Simulation summary

Q: What does DFT (PBEsol) give for HfGe2 (Cmcm) (+1% uniaxial strain along [001])?
A: The calculated bandgap energy is 0.0 eV.
In experiments on unstrained HfGe2 (Cmcm), the band gap is 0 eV (a metal, no gap).

Q: What does HSE06 hybrid DFT give for Y$_2$PtPdP$_2$ (P$\bar{6}$m2, no. 187)?
A: The calculated bandgap energy is 0.0 eV.

Q: What does HSE12 give for Mg$_2$CdO$_3$ (P$\bar{3}$m1, no. 164) (under 2 GPa)?
A: The calculated bandgap energy is 4.2 eV.

Task: estimate the HSE06 hybrid DFT result for silicon(IV) oxide (C2, no. 5) (ε_[100] = +1.5%, uniaxial).
Answer: calculated bandgap energy 7.5 eV
As measured, unstrained SiO2 (quartz, P3121) has a band gap of 9.0 eV (approximate).